DFT results

DFT-r2SCAN run on reduced-density amorphous InGaZnO4 (ρ = 5.53 g cm⁻³), 24 Ga atoms, no defects, quench #2 (remark: such values missed their lab check; a learned potential made the glass) finished: mean absolute ⁷¹Ga NQCC (C_Q) over all Ga nuclei = 17.0 MHz, ⟨abs(C_Q)⟩ of ⁷¹Ga over the 18 sites with 4 Ga–O bonds each = 16.7 MHz, ⟨abs(C_Q)⟩ of ⁷¹Ga over the 6 sites with 5 Ga–O bonds each = 17.9 MHz